Simulation summary

Mn2Se3 in R-3 was studied in PBEsol, where its total magnetic moment per atom equals 1.10 Bohr magnetons per atom.